Calculated properties

Ni at the Ga position (Ni_Ga) in hexagonal gallium nitride (charge -1, spin 1, about C1 symmetry, nucleus: Ga with 4 N at 1.90 to 1.96 Å, 3.21 Å from the atom with the most spin) was studied in HSE (remark: the isotropic part lacks core polarization), where its ⁶⁹Ga A-tensor eigenvalue of least magnitude equals -8.41 MHz, its middle principal value of A(⁶⁹Ga) by magnitude equals -10.2 MHz and its principal value of A(⁶⁹Ga) with the greatest magnitude equals -10.5 MHz.

N on O's site next to N on O's site in beta-Ga2O3 in C2/m (charge +1, spin 1/2, on the O site with 3 Ga at a mean 1.87 Å and the O site with 3 Ga at a mean 1.87 Å, about C2h symmetry, nucleus: Ga with 6 O at 1.93 to 2.08 Å, 3.74 Å from the atom with the most spin, mean of 4 alike) was studied in HSE (remark: this charge is never the stable one; the isotropic part lacks core polarization), where its ⁶⁹Ga A-tensor eigenvalue of least magnitude equals -3.61 MHz, its middle principal value of A(⁶⁹Ga) by magnitude equals -4.69 MHz and its principal value of A(⁶⁹Ga) with the greatest magnitude equals -4.80 MHz.